DFT results

Task: estimate the HSE06 at r2SCAN's lattice result for the phosphorus–boron complex (P_Si–B_Si) in β-Si3N4 (charge state +1, C1 symmetry) (remark: the defect has a further local mode, which wasn't calculated).
Answer: average distance between the defect P and its 4 neighbouring N atoms in a supercell of 84 lattice sites sampled at a single k-point 1.663 Å and average distance between the defect B and its 2 neighbouring N atoms in a supercell of 84 lattice sites sampled at a single k-point 1.562 Å